Relaxed structures from a DFT study of interstitial O near the interface of Al2O3 on Al0.25Ga0.75N(0001)

They can include metastable forms and reference structures, such as a clean host or a free molecule. Learned potentials proposed many of the starting structures, and made any amorphous part.

A periodic cell (Al71Ga56H4N75O80, charge -2), relaxed in r2SCAN:
286
Lattice="11.4785 0 0 -0.4415 11.47 0 -0.3357 -0.4538 23.5157" pbc="T T T"
N 3.485 0.886 0.014
N 5.572 3.174 0.045
N 8.717 2.397 0.142
N 2.518 3.996 0.112
N 10.942 4.794 0.097
N 7.841 5.497 0.064
N 0.788 10.092 0.054
N 0.349 1.679 0.19
N 4.705 6.292 0.189
N 6.917 8.597 0.172
N 3.941 9.333 0.246
N 6.528 0.163 0.312
N 1.727 7.079 0.267
N 10.035 7.842 0.311
N 9.103 10.923 0.312
Al 5.167 1.456 0.727
Ga 2.175 2.176 0.72
Ga 10.47 3.006 0.739
Ga 7.342 3.719 0.68
Ga 4.313 4.464 0.753
Ga 1.211 5.249 0.795
Ga 9.568 5.998 0.801
Ga 6.532 6.763 0.766
Al 3.48 7.572 0.831
Ga 0.347 8.351 0.843
Ga 2.555 10.622 0.752
Ga 10.945 11.336 0.8
Al 8.276 0.718 0.873
Ga 8.662 9.091 0.886
Al 5.658 9.833 0.854
N 5.163 1.376 2.669
N 2.146 2.153 2.696
N 10.513 2.955 2.695
N 7.394 3.711 2.678
N 4.307 4.474 2.715
N 1.234 5.289 2.749
N 6.516 6.782 2.722
N 3.388 7.543 2.719
N 5.652 9.876 2.74
N 2.539 10.655 2.714
N 10.941 11.358 2.744
N 8.233 0.668 2.751
N 9.611 6.001 2.755
N 0.388 8.295 2.786
N 8.721 9.078 2.802
Al 6.496 0.166 3.339
Al 3.434 0.915 3.338
Ga 5.633 3.179 3.314
Ga 2.543 3.958 3.346
Ga 4.744 6.265 3.344
Ga 3.854 9.347 3.34
Ga 0.361 1.682 3.362
Ga 8.732 2.461 3.351
Ga 10.947 4.73 3.38
Ga 7.829 5.485 3.351
Al 1.674 7.028 3.372
Ga 10.064 7.794 3.382
Ga 6.95 8.56 3.394
Ga 0.799 10.103 3.405
Ga 9.158 10.876 3.392
N 6.517 0.143 5.235
N 3.4 0.867 5.25
N 0.316 1.693 5.319
N 8.79 2.449 5.303
N 5.648 3.185 5.266
N 2.544 3.943 5.295
N 10.931 4.678 5.334
N 7.816 5.513 5.3
N 4.791 6.281 5.296
N 1.657 7.007 5.267
N 10.034 7.818 5.329
N 6.994 8.525 5.336
N 3.82 9.355 5.284
N 9.171 10.812 5.338
N 0.819 10.107 5.35
Ga 8.287 0.654 5.921
Ga 5.17 1.404 5.9
Ga 7.418 3.7 5.923
Ga 4.323 4.469 5.902
Ga 9.612 6 5.922
Al 6.529 6.769 5.898
Ga 3.424 7.544 5.918
Al 8.733 9.062 5.939
Ga 5.62 9.814 5.889
Al 2.548 10.608 5.946
Ga 11.378 -0.107 5.994
Ga 2.103 2.159 5.975
Al 10.509 2.93 5.959
Ga 1.228 5.223 5.963
Ga 0.347 8.304 5.952
N 5.171 1.4 7.839
N 4.285 4.435 7.833
N 6.533 6.753 7.772
N 8.749 9.075 7.829
N 5.565 9.782 7.817
N 2.569 10.576 7.844
N -0.081 -0.079 7.949
N 8.276 0.674 7.869
N 2.081 2.181 7.947
N 10.514 2.87 7.859
N 7.455 3.659 7.862
N 1.269 5.184 7.929
N 9.638 5.986 7.854
N 3.43 7.565 7.859
N 0.352 8.293 7.894
Ga 6.497 0.102 8.39
Ga 4.763 6.24 8.425
Ga 6.961 8.553 8.431
Al 8.762 2.405 8.487
Ga 5.652 3.174 8.484
Al 2.592 3.926 8.516
Ga 10.921 4.686 8.525
Ga 7.856 5.489 8.454
Ga 1.678 7.017 8.524
Ga 10.058 7.772 8.521
Al 3.835 9.314 8.486
Ga 3.438 0.884 8.588
Al 0.347 1.659 8.582
Ga 0.802 10.079 8.574
Ga 9.154 10.87 8.573
O 6.314 -0.104 10.219
N 8.834 2.461 10.338
N 4.776 6.199 10.328
N 5.666 3.183 10.398
N 2.684 3.945 10.42
N 7.853 5.524 10.377
N 6.933 8.599 10.353
N 3.802 9.305 10.383
N 3.458 0.843 10.549
N 0.349 1.664 10.514
N 10.913 4.682 10.484
N 1.679 7.002 10.483
N 10.063 7.752 10.462
N 0.825 10.053 10.531
N 9.118 10.885 10.508
Ga 7.479 3.697 10.893
Ga 1.266 5.172 10.921
Al 5.566 9.763 10.932
Al 4.447 4.47 11.04
Ga 6.508 6.771 10.966
Ga 3.489 7.481 11.031
Ga 8.719 9.089 11.002
Ga 2.155 2.19 11.144
Al 10.5 2.907 11.078
Ga -0.132 -0.162 11.239
Ga 9.56 5.987 11.18
Ga 0.339 8.257 11.153
Al 2.549 10.568 11.154
Ga 5.292 1.375 11.271
Ga 8.356 0.853 11.499
H 9.643 1.016 12.474
N 6.759 1.249 12.492
O 7.651 3.726 12.743
O 4.951 4.665 12.735
O 6.61 7.248 12.725
O 5.32 9.688 12.667
O 1.244 5.087 12.762
O 3.843 7.2 12.819
O 9.043 8.974 12.833
O 4.433 2.204 12.917
O 10.489 3.17 12.881
O 1.763 2.493 13.014
O 9.085 6.164 13.012
O -0.21 10.724 13.012
O 2.613 10.77 12.964
O 0.242 7.935 13.069
Al 6.024 3.042 13.243
Al 8.146 7.634 13.546
Al 8.896 2.897 13.719
Al 0.526 3.686 13.699
Al 5.247 8.069 13.68
Al 4.238 10.594 13.743
Al 0.885 6.461 13.82
Al 4.004 5.679 13.947
Al 10.567 9.232 13.935
Al 3.182 2.422 14.095
Al 1.592 -0.217 14.22
O 8.687 1.348 14.639
O -0.329 5.42 14.638
O 6.949 8.494 14.744
O 5.381 0.309 14.805
Al 9.344 5.715 14.797
O 2.371 6.271 14.762
O 4.223 9.187 14.823
O 3.75 3.975 14.896
O 0.359 0.853 15.034
O 6.562 2.933 14.973
O 5.102 6.656 14.957
O 9.607 7.622 15.015
O 2.935 0.929 15.094
O 9.058 3.951 15.093
O 9.463 10.2 15.114
Al 6.941 1.077 15.177
O 0.794 9.753 15.182
Al 10.112 0.461 15.263
O 0.844 3.395 15.435
O 7.554 5.849 15.525
Al 7.979 9.515 15.799
Al 6.494 7.195 16.004
Al 7.445 4.114 16.099
Al 4.426 0.797 16.291
O 7.203 10.984 16.291
Al -0.134 4.758 16.36
Al 0.526 1.936 16.531
Al 2.292 6.395 16.504
Al 4.005 9.028 16.521
Al 4.28 3.997 16.573
O 10.301 1.24 16.821
O 2.473 8.14 16.822
Al 0.989 9.204 16.814
O 6.108 1.354 16.896
O 9.738 5.715 16.85
Al 9.64 7.5 16.91
O 0.708 6.11 17.044
O 7.975 8.184 16.994
O 3.817 2.369 17.107
O 5.897 4.472 17.199
O 5.285 7.95 17.215
O 10.813 8.803 17.321
O 3.887 10.675 17.252
O 3.251 5.213 17.405
O -0.266 3.405 17.552
O 8.426 3.706 17.644
Al 7.113 0.303 17.785
Al 9.55 2.383 17.92
O 1.488 1.369 18.01
O 1.566 9.867 18.416
Al 9.05 5.24 18.533
O 8.421 1.087 18.595
Al 3.246 2.272 18.772
O 9.716 7.156 18.889
Al 5.052 7.599 18.935
Al 5.878 4.559 19.015
Al 10.251 9.209 18.992
O 5.865 10.736 19.006
Al 1.487 -0.037 19.127
O 2.079 3.61 19.233
O 8.658 10.033 19.216
Al 4.047 10.597 19.154
O -0.66 10.939 19.205
Al 0.238 3.349 19.319
Al 2.909 5.248 19.273
O 3.736 8.752 19.28
O 4.66 5.941 19.373
O 1.689 6.592 19.428
Al 9.788 0.393 19.523
O 3.389 0.57 19.46
O 10.476 2.077 19.478
O 4.778 3.214 19.529
O 10.613 4.845 19.51
Al 1.939 8.395 19.534
O 7.507 5.132 19.57
Al -0.184 6.583 19.668
Al 7.061 9.655 19.692
O 6.478 8.047 19.795
O 0.114 8.454 19.965
O 1.567 -0.305 21.034
O 6.694 1.994 21.22
O 0.518 3.501 21.215
O 3.024 5.042 21.192
O 3.979 10.559 21.181
O 9.258 0.532 21.27
O 3.402 2.216 21.442
Al 5.212 2.863 21.401
O 5.784 4.673 21.449
O 2.041 8.628 21.354
Al 3.182 0.395 21.541
O 8.909 3.772 21.469
Al 7.571 5.052 21.503
O 10.815 6.295 21.451
O 7.19 9.709 21.478
O 8 6.852 21.595
O 4.813 7.576 21.603
O 9.992 9.202 21.612
Al 0.457 9.536 21.616
Al 2.216 3.551 21.738
Al 10.573 4.47 21.68
Al 6.611 8.012 21.729
Al 8.316 2.041 21.756
Al 4.463 5.823 21.826
Al 3.669 8.948 21.89
Al 9.618 7.46 21.996
Al 8.718 10.403 22.004
H 0.013 1.202 22.684
H 6.219 -0.308 22.801
H 1.351 6.644 22.762

A periodic cell (Al71Ga56H4N75O80, charge -1, net moment 1 μB), relaxed in r2SCAN:
286
Lattice="11.4785 0 0 -0.4415 11.47 0 -0.3357 -0.4538 23.5157" pbc="T T T"
N 3.484 0.885 0.015
N 5.574 3.175 0.038
N 8.718 2.395 0.146
N 2.519 3.995 0.119
N 10.945 4.793 0.104
N 7.842 5.493 0.061
N 0.79 10.092 0.056
N 0.35 1.678 0.193
N 4.707 6.289 0.185
N 6.917 8.593 0.179
N 3.941 9.331 0.247
N 6.529 0.161 0.312
N 1.729 7.078 0.268
N 10.038 7.841 0.316
N 9.106 10.92 0.32
Al 5.168 1.454 0.725
Ga 2.174 2.175 0.724
Ga 10.472 3.003 0.744
Ga 7.345 3.716 0.682
Ga 4.315 4.463 0.756
Ga 1.213 5.249 0.802
Ga 9.569 5.997 0.804
Ga 6.533 6.758 0.768
Al 3.482 7.569 0.83
Ga 0.35 8.35 0.846
Ga 2.555 10.621 0.753
Ga 10.948 11.336 0.805
Al 8.277 0.716 0.876
Ga 8.665 9.088 0.89
Al 5.659 9.832 0.855
N 5.166 1.378 2.668
N 2.147 2.155 2.697
N 10.514 2.955 2.699
N 7.396 3.711 2.678
N 4.309 4.475 2.716
N 6.519 6.779 2.722
N 3.391 7.541 2.718
N 5.654 9.875 2.74
N 2.542 10.656 2.712
N 10.944 11.359 2.747
N 8.236 0.668 2.754
N 1.235 5.288 2.754
N 9.611 6 2.757
N 0.391 8.295 2.787
N 8.725 9.077 2.805
Al 6.498 0.166 3.336
Al 3.436 0.915 3.333
Ga 5.636 3.181 3.312
Ga 2.545 3.959 3.346
Ga 4.747 6.266 3.345
Ga 3.855 9.347 3.334
Ga 0.363 1.683 3.362
Ga 8.734 2.461 3.35
Ga 10.947 4.731 3.381
Ga 7.831 5.485 3.352
Al 1.677 7.029 3.371
Ga 10.068 7.792 3.381
Ga 6.953 8.557 3.389
Ga 0.803 10.103 3.403
Ga 9.161 10.876 3.39
N 6.52 0.145 5.234
N 3.401 0.87 5.245
N 0.319 1.696 5.32
N 8.791 2.451 5.306
N 5.65 3.191 5.264
N 2.547 3.946 5.298
N 10.931 4.679 5.338
N 7.818 5.513 5.303
N 4.795 6.285 5.299
N 1.66 7.009 5.267
N 10.038 7.815 5.33
N 6.999 8.521 5.332
N 3.821 9.357 5.278
N 0.826 10.107 5.349
N 9.175 10.812 5.34
Ga 8.292 0.656 5.913
Ga 5.169 1.409 5.884
Ga 7.419 3.703 5.921
Ga 4.325 4.475 5.897
Ga 9.611 6 5.923
Al 6.533 6.769 5.899
Ga 3.425 7.549 5.911
Ga 0.35 8.305 5.945
Al 8.736 9.06 5.93
Ga 5.624 9.809 5.87
Al 2.554 10.611 5.94
Ga 11.387 -0.105 5.981
Ga 2.107 2.16 5.969
Al 10.511 2.932 5.956
Ga 1.228 5.227 5.956
N 5.171 1.412 7.821
N 4.286 4.446 7.835
N 6.541 6.753 7.78
N 8.754 9.07 7.823
N 5.571 9.773 7.794
N 2.58 10.586 7.843
N -0.066 -0.077 7.939
N 8.283 0.674 7.872
N 2.086 2.185 7.948
N 10.515 2.872 7.861
N 7.453 3.659 7.868
N 1.266 5.19 7.926
N 9.632 5.984 7.862
N 3.429 7.574 7.853
N 0.355 8.296 7.892
Ga 6.492 0.1 8.344
Ga 4.762 6.257 8.412
Ga 6.964 8.559 8.422
Al 8.763 2.41 8.48
Ga 5.647 3.179 8.463
Al 2.589 3.934 8.499
Ga 10.923 4.689 8.517
Ga 7.853 5.483 8.468
Ga 1.681 7.021 8.515
Ga 10.063 7.769 8.513
Al 3.844 9.321 8.48
Ga 9.174 10.861 8.53
Ga 3.449 0.891 8.586
Al 0.351 1.661 8.568
Ga 0.817 10.079 8.56
O 6.177 -0.135 10.133
N 8.836 2.476 10.344
N 4.772 6.227 10.321
N 5.643 3.201 10.392
N 2.675 3.958 10.408
N 7.837 5.501 10.411
N 6.938 8.614 10.353
N 3.797 9.303 10.376
N 0.345 1.668 10.511
N 10.911 4.689 10.483
N 1.676 7.004 10.479
N 10.065 7.745 10.459
N 0.854 10.048 10.522
N 9.184 10.856 10.468
N 3.467 0.87 10.563
Ga 7.441 3.671 10.908
Ga 1.26 5.183 10.913
Al 5.555 9.772 10.931
Al 4.422 4.507 10.992
Ga 6.505 6.792 10.961
Ga 3.477 7.504 11.024
Ga 8.726 9.077 10.994
Ga 2.146 2.2 11.11
Al 10.505 2.925 11.072
Ga 0.344 8.256 11.146
Ga -0.077 -0.18 11.213
Ga 5.306 1.442 11.24
Ga 9.557 5.986 11.179
Al 2.573 10.577 11.151
Ga 8.52 0.777 11.375
N 6.829 0.762 12.21
H 9.649 1.021 12.487
O 4.853 4.792 12.714
O 6.591 7.249 12.73
O 5.291 9.685 12.665
O 7.422 3.429 12.768
O 1.233 5.08 12.758
O 3.799 7.281 12.831
O 9.04 8.954 12.822
O 10.455 3.168 12.884
O 4.596 2.213 12.964
O 1.817 2.506 13
O 9.03 6.112 13.016
O -0.208 10.711 12.996
O 2.632 10.8 12.965
O 0.226 7.923 13.064
Al 5.76 3.443 13.544
Al 8.135 7.627 13.55
Al 8.848 2.875 13.721
Al 0.526 3.672 13.693
Al 5.248 8.114 13.683
Al 0.849 6.447 13.817
Al 4.26 10.628 13.76
Al 3.929 5.808 13.937
Al 10.557 9.225 13.928
Al 3.226 2.373 14.074
Al 1.588 -0.233 14.208
O 8.616 1.327 14.614
O -0.349 5.394 14.631
O 6.942 8.511 14.744
O 5.427 0.361 14.811
Al 9.329 5.708 14.808
O 2.341 6.238 14.768
O 4.241 9.232 14.848
O 3.925 3.93 14.852
O 0.354 0.86 15.002
O 5.081 6.688 14.954
O 9.597 7.613 15.001
O 2.959 0.906 15.082
O 6.528 2.969 15.098
O 9.005 3.948 15.071
O 9.445 10.208 15.094
Al 10.098 0.47 15.23
O 0.777 9.747 15.171
Al 6.948 1.092 15.344
O 0.874 3.397 15.424
O 7.525 5.855 15.522
Al 7.97 9.531 15.807
Al 6.484 7.216 16.013
Al 7.459 4.146 16.172
Al 4.425 0.792 16.318
O 7.214 11.001 16.346
Al -0.126 4.759 16.36
Al 0.527 1.935 16.517
Al 2.286 6.399 16.517
Al 4.004 9.038 16.541
Al 4.322 3.997 16.593
O 10.277 1.275 16.771
O 9.723 5.704 16.826
O 2.472 8.143 16.799
Al 0.98 9.199 16.807
Al 9.635 7.495 16.907
O 6.102 1.338 16.985
O 0.692 6.13 17.026
O 7.971 8.186 16.985
O 3.822 2.374 17.1
O 5.282 7.954 17.224
O 5.913 4.503 17.253
O 10.8 8.805 17.308
O 3.894 10.68 17.268
O 3.251 5.202 17.381
O -0.251 3.404 17.543
O 8.448 3.71 17.667
Al 7.125 0.291 17.865
Al 9.571 2.386 17.931
O 1.492 1.346 17.971
O 1.561 9.857 18.405
O 8.444 1.097 18.62
Al 9.061 5.254 18.551
Al 3.263 2.276 18.777
O 9.714 7.137 18.869
Al 5.049 7.6 18.947
Al 10.256 9.218 18.982
O 5.868 10.718 19.048
Al 1.493 -0.038 19.112
Al 5.879 4.572 19.074
O 2.083 3.605 19.214
O 8.659 10.031 19.214
Al 4.047 10.596 19.182
O -0.656 10.941 19.189
Al 0.25 3.358 19.32
Al 2.908 5.242 19.275
O 3.731 8.753 19.276
O 4.643 5.944 19.376
O 1.69 6.589 19.41
Al 9.805 0.395 19.544
O 3.384 0.571 19.453
O 10.51 2.069 19.472
O 4.775 3.211 19.533
O 10.627 4.846 19.495
Al 1.934 8.393 19.533
O 7.523 5.138 19.586
Al -0.184 6.581 19.669
Al 7.074 9.63 19.709
O 6.483 8.028 19.801
O 0.107 8.446 19.953
O 1.563 -0.309 21.026
O 6.699 1.993 21.217
O 0.526 3.51 21.212
O 3.022 5.037 21.19
O 3.967 10.557 21.18
O 9.268 0.53 21.28
O 3.398 2.213 21.442
Al 5.212 2.854 21.416
O 5.787 4.675 21.424
O 10.812 6.291 21.447
O 2.034 8.622 21.351
Al 3.171 0.394 21.55
O 8.92 3.767 21.47
Al 7.582 5.051 21.514
O 7.202 9.696 21.487
O 8.006 6.851 21.603
O 4.811 7.577 21.601
O 10 9.202 21.613
Al 0.456 9.537 21.621
Al 10.58 4.467 21.696
Al 6.613 8.003 21.744
Al 8.319 2.039 21.764
Al 2.218 3.55 21.752
Al 4.46 5.822 21.824
Al 3.662 8.945 21.894
Al 9.622 7.46 22.003
Al 8.724 10.399 22.015
H 0.013 1.2 22.687
H 6.223 -0.31 22.802
H 1.351 6.641 22.763

A periodic cell (Al71Ga56H4N75O80, charge +2, net moment 2 μB), relaxed in HSE06:
286
Lattice="11.4785 0 0 -0.4415 11.47 0 -0.3357 -0.4538 23.5157" pbc="T T T"
N 3.486 0.882 0.019
N 5.569 3.176 0.051
N 2.526 3.994 0.124
N 10.947 4.789 0.113
N 7.835 5.49 0.075
N 0.805 10.081 0.06
N 0.356 1.681 0.19
N 8.717 2.393 0.168
N 4.707 6.285 0.208
N 6.912 8.584 0.187
N 6.531 0.159 0.336
N 1.732 7.073 0.283
N 10.04 7.832 0.325
N 3.942 9.322 0.253
N 9.112 10.915 0.341
Al 5.164 1.457 0.72
Ga 2.179 2.176 0.716
Ga 10.477 3.002 0.734
Ga 7.337 3.716 0.677
Ga 2.565 10.617 0.749
Ga 4.313 4.461 0.764
Ga 1.216 5.248 0.798
Ga 9.567 5.989 0.799
Ga 6.531 6.757 0.775
Al 3.482 7.567 0.841
Ga 0.353 8.343 0.84
Ga 10.967 11.335 0.778
Al 8.279 0.712 0.885
Ga 8.66 9.072 0.875
Al 5.658 9.825 0.852
N 5.156 1.393 2.676
N 2.142 2.164 2.702
N 10.514 2.961 2.698
N 7.382 3.726 2.69
N 4.306 4.485 2.733
N 6.513 6.791 2.741
N 3.392 7.551 2.736
N 5.652 9.878 2.746
N 2.553 10.66 2.72
N 10.971 11.363 2.724
N 8.24 0.669 2.788
N 1.231 5.292 2.76
N 9.605 5.993 2.763
N 0.389 8.295 2.788
N 8.719 9.053 2.794
Al 6.47 0.171 3.299
Al 3.427 0.925 3.323
Ga 0.358 1.689 3.337
Ga 8.733 2.498 3.305
Ga 5.626 3.192 3.31
Ga 2.54 3.969 3.334
Ga 7.823 5.501 3.348
Ga 4.744 6.276 3.343
Ga 3.86 9.353 3.333
Ga 9.203 10.839 3.3
Ga 10.946 4.735 3.371
Al 1.676 7.032 3.362
Ga 10.07 7.781 3.36
Ga 6.948 8.568 3.386
Ga 0.816 10.098 3.376
N 6.496 0.173 5.229
N 3.388 0.892 5.254
N 0.292 1.708 5.314
N 8.767 2.474 5.299
N 5.633 3.212 5.29
N 2.534 3.967 5.299
N 10.917 4.682 5.346
N 7.802 5.538 5.316
N 4.789 6.308 5.313
N 1.662 7.019 5.27
N 10.042 7.805 5.322
N 3.841 9.377 5.299
N 0.837 10.105 5.333
N 9.228 10.772 5.254
N 6.987 8.562 5.356
Ga 8.329 0.628 5.569
Ga -0.068 -0.103 5.923
Ga 5.146 1.439 5.874
Ga 2.075 2.191 5.93
Al 10.486 2.941 5.944
Ga 7.397 3.735 5.908
Ga 4.303 4.508 5.884
Ga 1.212 5.242 5.935
Ga 9.6 6.004 5.908
Al 6.521 6.804 5.9
Ga 3.421 7.569 5.898
Ga 0.347 8.308 5.917
Al 8.748 9.049 5.891
Ga 5.628 9.855 5.884
Al 2.553 10.621 5.906
N 8.615 0.345 7.545
N 4.246 4.508 7.837
N 6.513 6.845 7.799
N 8.779 9.015 7.811
N 2.586 10.605 7.822
N 0.022 -0.076 7.906
N 5.037 1.497 7.856
N 1.996 2.246 7.922
N 10.447 2.893 7.881
N 7.39 3.777 7.884
N 1.238 5.221 7.924
N 9.61 5.978 7.863
N 3.419 7.611 7.861
N 0.35 8.299 7.879
N 5.566 9.876 7.866
N 7.874 1.011 8.317
Ga 5.592 3.269 8.446
Ga 4.745 6.304 8.413
Ga 6.968 8.632 8.442
Ga 6.143 0.156 8.538
Ga 3.285 0.938 8.507
Al 2.551 3.974 8.482
Ga 10.92 4.722 8.512
Ga 7.816 5.588 8.474
Ga 1.675 7.037 8.502
Ga 10.084 7.725 8.509
Al 3.83 9.342 8.463
Ga 0.863 10.055 8.533
Ga 9.437 10.65 8.527
Al 0.295 1.684 8.555
Al 8.731 2.708 8.589
N 4.764 6.285 10.337
N 8.769 2.524 10.443
N 5.595 3.261 10.392
N 2.643 3.978 10.398
N 7.796 5.565 10.429
N 6.924 8.749 10.375
N 3.838 9.413 10.361
N 9.22 10.88 10.426
O 6.274 0.168 10.477
N 3.318 0.89 10.486
N 0.272 1.684 10.512
N 10.869 4.712 10.486
N 1.686 7.032 10.477
N 10.051 7.763 10.456
N 0.841 10.033 10.499
Ga 1.232 5.211 10.907
Ga 8.37 0.716 11.035
Ga 7.366 3.775 10.99
Al 4.364 4.579 11.006
Ga 6.485 6.891 10.977
Ga 3.477 7.59 10.983
Ga 8.736 9.095 11.033
Al 5.542 9.867 11.033
Ga 4.983 1.595 11.087
Ga 2.042 2.25 11.101
Al 10.477 2.971 11.105
Al 2.532 10.588 11.129
Ga -0.032 -0.183 11.21
Ga 9.53 6.022 11.204
Ga 0.331 8.247 11.164
H 7.943 0.508 12.491
O 1.16 5.006 12.726
O 6.604 7.4 12.722
O 5.303 9.957 12.748
O 7.308 3.378 12.785
O 4.732 4.768 12.764
O 3.888 7.503 12.773
O 9.072 8.959 12.833
O 4.709 2.029 12.88
O 10.391 2.996 12.906
O 2.567 10.776 12.907
O 1.859 2.448 13.006
O 8.989 6.108 13.024
O -0.253 10.728 12.993
O 0.232 7.868 13.05
Al 8.159 7.652 13.589
Al 5.673 3.392 13.683
Al 0.49 3.609 13.711
Al 5.324 8.328 13.727
Al 8.729 2.882 13.802
Al 4.002 6.066 13.806
Al 0.842 6.379 13.81
Al 4.12 10.772 13.883
Al 3.286 2.175 14.033
Al 10.577 9.177 13.984
Al 1.127 11.14 14.205
O 8.686 1.251 14.532
O -0.361 5.325 14.588
O 2.424 6.178 14.65
O 5.554 0.422 14.83
Al 9.338 5.711 14.831
O 6.974 8.581 14.765
O 4.163 3.523 14.87
O 5.12 6.803 14.91
O 4.242 9.326 14.886
O 3.121 0.65 14.976
O 9.61 7.607 14.989
O 0.448 0.795 15.075
O 6.729 2.913 15.098
O 9.035 3.963 15.095
O 0.729 9.627 15.119
O 9.481 10.202 15.117
Al 10.166 0.457 15.244
Al 7.065 1.08 15.444
O 0.877 3.354 15.421
O 7.524 5.862 15.536
Al 8.018 9.555 15.859
Al 6.519 7.252 16.026
Al 7.502 4.153 16.218
Al -0.109 4.749 16.348
Al 4.545 0.759 16.385
Al 2.367 6.361 16.426
O 7.295 11.034 16.412
Al 0.544 1.936 16.571
Al 4.349 3.862 16.62
Al 4.033 9.038 16.581
O 10.281 1.334 16.741
O 2.52 8.11 16.73
O 9.754 5.697 16.815
O 0.735 6.181 16.825
Al 0.983 9.098 16.779
Al 9.65 7.474 16.936
O 6.173 1.346 17.046
O 7.992 8.177 16.982
O 3.817 2.259 17.14
O 5.93 4.423 17.244
O 5.312 7.947 17.231
O 3.261 5.117 17.295
O 10.797 8.787 17.31
O 3.965 10.67 17.313
O -0.198 3.424 17.564
O 8.493 3.72 17.691
Al 7.175 0.295 17.947
O 1.504 1.327 17.999
Al 9.61 2.398 17.965
O 1.558 9.803 18.359
Al 9.08 5.252 18.582
O 8.498 1.112 18.66
Al 3.263 2.234 18.825
O 9.723 7.101 18.864
Al 5.063 7.585 18.956
Al 10.283 9.232 18.984
Al 1.522 -0.084 19.102
Al 5.885 4.551 19.073
O 5.907 10.711 19.095
O 2.106 3.592 19.223
O 8.682 10.024 19.229
Al 4.089 10.573 19.23
O -0.635 10.937 19.185
Al 0.281 3.363 19.348
Al 2.919 5.224 19.256
O 4.641 5.922 19.31
O 1.673 6.565 19.346
O 3.738 8.736 19.261
O 3.392 0.524 19.476
O 10.559 2.066 19.483
O 4.783 3.192 19.531
O 10.641 4.84 19.515
Al 1.939 8.369 19.524
Al 9.847 0.401 19.582
O 7.522 5.125 19.589
Al -0.187 6.576 19.705
Al 7.107 9.609 19.738
O 6.49 8.019 19.815
O 0.11 8.432 19.959
O 1.58 -0.353 21.02
O 6.702 1.993 21.238
O 0.542 3.522 21.226
O 3.032 5.041 21.18
O 3.979 10.527 21.196
O 9.285 0.528 21.305
O 2.043 8.579 21.343
O 3.4 2.199 21.432
Al 5.214 2.849 21.415
O 5.782 4.672 21.424
Al 3.175 0.371 21.546
O 8.923 3.761 21.485
Al 7.58 5.041 21.517
O 10.811 6.287 21.463
O 7.226 9.672 21.509
O 8.009 6.837 21.614
O 4.814 7.552 21.599
O 10.015 9.195 21.633
Al 0.471 9.511 21.624
Al 10.583 4.462 21.703
Al 8.319 2.034 21.78
Al 2.234 3.552 21.751
Al 6.615 7.986 21.753
Al 4.459 5.808 21.852
Al 3.662 8.916 21.898
Al 9.62 7.455 22.013
Al 8.739 10.391 22.03
H 0.019 1.214 22.686
H 6.23 -0.312 22.827
H 1.368 6.641 22.779
